r2SCAN+U run on FrFe2Cl7 in C2/c finished: net moment = 0.00 μB/atom